DFT results

formula; system; method; remark; result
CNC(CH3)NC on the (111) surface of rhodium precovered with 9.9 oxygen atoms per nm²; lateral cell area: 1.01 nm²; rev-vdW-DF2; "this method missed its lab check on clean surfaces; the layer rearranges into a higher form than its reference, and a lower one may exist; the search may have missed a lower arrangement of the layer"; "formation energy (against CH4(g), NH3(g) and H2(g)) 6.40 eV; change in adsorption energy from the clean surface (positive if weaker) 1.77 eV"
chlorine incorporated in place of oxygen in an amorphous In-Ga-O network (In-to-Ga ratio of 1 to 1); O site originally coordinated by Ga (1.83 Å) and two In (2.09, 2.10 Å), E_F at the CBM, referenced to ½Cl2 and ½O2; r²SCAN; "a learned potential made the glass; not checked against measurements; one site in one model"; formation energy (charge +1) 1.90 eV
CH2C(C)CH2 surface species on an Al3Ta(110) slab with aluminum termination; -; RPBE//rev-vdW-DF2; the same calculation in rev-vdW-DF2 missed its lab check; formation energy (against CH4(g) and H2(g)) 5.75 eV
V_Si near the fully strained Si0.5Ge0.5/Si(001) heterointerface; 7.7 Å into the Si0.5Ge0.5 from interface 1, at a site bonded to 2 Ge + 2 Si, Fermi level at the VBM of Si0.5Ge0.5, against Si; HISS; "one site in one model; not checked against measurements"; "formation energy (charge 0) 3.70 eV; formation energy (charge -1) 4.24 eV; formation energy (charge -2) 5.20 eV"
fluorine substituting for oxygen in amorphous InGaZnO4 with a low density of 5.24 g/cm³; O site originally coordinated by Ga (1.82 Å) and two In (2.15, 2.19 Å), E_F at the CBM, referenced to ½F2 and ½O2; DD-PBE0; "a learned potential made the glass; not checked against measurements; one site in one model"; formation energy (charge +1) -0.37 eV
HCO on the (110) surface of molybdenum precovered with 5.3 chlorine atoms per nm²; lateral cell area: 1.12 nm²; r²SCAN+rVV10//rev-vdW-DF2; "the same calculation in rev-vdW-DF2 missed its lab check on clean surfaces; the layer rearranges into a higher form than its reference, and a lower one may exist"; "formation energy (against CH4(g), H2O(g) and H2(g)) 0.64 eV; change in adsorption energy from the clean surface (positive if weaker) 0.39 eV"
Ir(111) with adsorbed BO; -; rev-vdW-DF2; this method missed its lab check; formation energy (against BH3(g), H2O(g) and H2(g)) -2.08 eV
Al(CH3)F adsorbed on Al-terminated γ-TiAl(110); -; RPBE//rev-vdW-DF2; the same calculation in rev-vdW-DF2 missed its lab check; formation energy (against Al(s), CH4(g), HF(g) and H2(g)) -1.54 eV
AlCl2 on Al/Ni-terminated NiAl(110); -; r²SCAN+rVV10//rev-vdW-DF2; the same calculation in rev-vdW-DF2 missed its lab check; formation energy (against Al(s), HCl(g) and H2(g)) -3.62 eV
cyclo[C(CHCH3)CHCHCHCHCH] adsorbed on Ru(0001) precovered with 2.0 CN per nm²; lateral cell area: 1.02 nm²; RPBE//rev-vdW-DF2; the same calculation in rev-vdW-DF2 missed its lab check on clean surfaces; "formation energy (against CH4(g) and H2(g)) 8.11 eV; change in adsorption energy from the clean surface (positive if weaker) -0.02 eV"
CH3CH2CH2CH2 on Ni/Si-terminated NiSi(111); -; rev-vdW-DF2; this method missed its lab check; formation energy (against CH4(g) and H2(g)) 1.28 eV
AlH2(N(CH3)3) adsorbed on Al-terminated θ-CuAl2(001); -; optB88-vdW//rev-vdW-DF2; the same calculation in rev-vdW-DF2 missed its lab check; formation energy (against Al(s), CH4(g), NH3(g) and H2(g)) 1.11 eV